DFT results

Crystal & Space group & Theory & Remark & θD from the mean sound velocity [K] & experiment \\
\hline
MgZnO2 & Cm & DFT-PBE & - & 475.1 & - \\
Co-Fe-Ni compound CoFeNi₂ & Pmmm & MEAM (force field) & not the ground state & 474.1 & - \\
wurtzite gallium(III) nitride & P6₃mc & DFT-r2SCAN & - & 637.8 & Debye temperature 600 K (wurtzite) \\
C₂Si & P3m1 & DFT-PBE & - & 1241 & - \\
NbZrCN & P4/mmm & DFT-r2SCAN & - & 718.2 & - \\
niobium(V) oxide (Nb₂O₅) & Pmmn & DFT-PBEsol & - & 481.7 & - \\
InBN₂ & P4̄m2 & DFT (LDA) & - & 668.5 & - \\
lithium silver hydride (LiAgH₂) & R3̄m & DFT-PBEsol & - & 310.7 & - \\